DFT results

Compound  Symmetry  Method  Result  experiment
Er3Co2Ge4  C2/m, no. 12  r²SCAN  states at the Fermi level per eV per atom of its element (Er 5d) 0.53; states at the Fermi level per eV per atom of its element (Co 3d) 0.76; states at the Fermi level per eV per atom of its element (Ge 4s) 0.020; states at the Fermi level per eV per atom of its element (Ge 4p) 0.19  -
La3AuIn2  P4/mmm, no. 123  r²SCAN  wavelength (dip in reflectance) 720 nm; reflectance (dip in reflectance) 58 %  -
Sm2Mn3Cu9P7  P-6, no. 174  r²SCAN  mean Bader basin volume (Sm) 17.1 Å³; mean Bader basin volume (Mn) 11.2 Å³; mean Bader basin volume (Cu) 11.8 Å³; mean Bader basin volume (P) 18.2 Å³  -
TiRuRhIr  Pmmm  r²SCAN  states at the Fermi level per eV per atom of its element (Ti 3d) 0.89; states at the Fermi level per eV per atom of its element (Ru 4d) 1.21; states at the Fermi level per eV per atom of its element (Rh 4d) 0.68; states at the Fermi level per eV per atom of its element (Ir 5d) 0.72  -
BiCrO4Cl  C2/m, no. 12  HSE  computed band gap 3.17 eV  -
MgFeO(PO4)  Cc, no. 9  r2SCAN+U  electrons per atom (filled shells, Fe 3d) 5.6; band centre from the valence band top (filled shells, Fe 3d) -5.68 eV; electrons per atom (filled shells, P 3p) 1.0; band centre from the valence band top (filled shells, P 3p) -6.01 eV; electrons per atom (filled shells, O 2p) 5.2; band centre from the valence band top (filled shells, O 2p) -3.46 eV  -
V3WIr4  Cmmm, no. 65  r²SCAN  shear modulus 144 GPa; Young's modulus 374 GPa; Poisson ratio 0.30; density 16.4 g/cm³; hydrostatic bulk modulus 305 GPa; universal anisotropy index 0.88  -
Hf3ZrAs2P2  P3m1, no. 156  r²SCAN  unscreened plasma energy of free electrons 3.08 eV; least unscreened plasma energy over polarisations 2.39 eV; lowest plasmon 19.35 eV; sunlight absorbed by an opaque piece 46 %; daylight through a 10 nm film 26 %; width of hyperbolic range 0.00 eV  -
Y2FeAl3  R-3m  r²SCAN  mean Bader basin volume (Y) 16.6 Å³; mean Bader basin volume (Fe) 21.4 Å³; mean Bader basin volume (Al) 20.7 Å³  -
Ba2Cu7(AsO4)6  P-1, no. 2  r2SCAN+U  computed band gap 2.08 eV  -
BaCuScSe3  Cmcm  r²SCAN  field gradient Vzz (Ba) -2.42 ×10²¹ V/m²; field gradient's asymmetry (Ba) 0.81; quadrupole coupling size (Ba) 13.8 MHz; highest NQR line (Ba) 7.62 MHz; field gradient Vzz (Cu) -0.57 ×10²¹ V/m²; field gradient's asymmetry (Cu) 0.55  -
LiAmTiO4  P4/nmm  r²SCAN  magnetic moment 0.86 μB/atom  -
V2MnIr2CuGa2  P-4m2, no. 115  r²SCAN  nearest neighbours (Cu–Ga) 2.57 Å; nearest neighbours (Ir–Ga) 2.57 Å; nearest neighbours (V–Ir) 2.58 Å; nearest neighbours (V–Mn) 2.58 Å  -
Sr2Pt4Al5  Fmmm  r²SCAN  formation energy -0.94 eV/atom  -
Li2AcBS4  I-42m, no. 121  r2SCAN shifted to the HSE06 gap  refractive index at 589 nm (across c) 2.36; refractive index at 589 nm (along c) 2.39  -
Pb4ZrTi3O12  I4mm  HSE  computed band gap with spin-orbit coupling 3.24 eV  -
Sr5Al2As6  Pbam  r2SCAN+rVV10  energy above hull 19 meV/atom; cohesive energy 3.93 eV/atom; density 4.47 g/cm³  -
BaAg2BiF8  Pmn21, no. 31  r²SCAN  states at the Fermi level 0.59 per eV per atom  -
Ho3Ir3Ga8  Immm, no. 71  r²SCAN  electrons per atom (filled shells, Ho 5d) 2.1; band centre from the Fermi level (filled shells, Ho 5d) -2.83 eV; electrons per atom (filled shells, Ir 5d) 8.0; band centre from the Fermi level (filled shells, Ir 5d) -2.94 eV; electrons per atom (filled shells, Ga 4s) 1.0; band centre from the Fermi level (filled shells, Ga 4s) -7.12 eV  -
LaYC  P3m1, no. 156  r2SCAN+rVV10  electrons per atom (filled shells, La 5d) 2.2; electrons per atom (filled shells, La 4f) 0.2; band centre from the Fermi level (filled shells, La 4f) -1.80 eV; electrons per atom (filled shells, Y 4d) 1.8; electrons per atom (filled shells, C 2p) 3.2; band centre from the Fermi level (filled shells, C 2p) -2.10 eV  -
half-Heusler LiZnSb  -  r²SCAN  energy above hull 10 meV/atom; cohesive energy 2.31 eV/atom; density 5.05 g/cm³; formation energy with spin-orbit coupling -0.445 eV/atom  LiZnSb (GaGeLi type, P63mc): density = 5.222 g/cm³
V2CrFe  Fm-3m, no. 225  r²SCAN  absorption of a small sphere in water (400 to 700 nm) 11 μm²/μm³; absorption of a small sphere in water (700 to 1350 nm) 4.5 μm²/μm³  -
NiIr2  Pnma, no. 62  r²SCAN  volume 13.2 Å³/atom  -
LaPt2P2  P4/nmm, no. 129  r²SCAN  mean interband ε2 from 800 to 2500 nm 26  -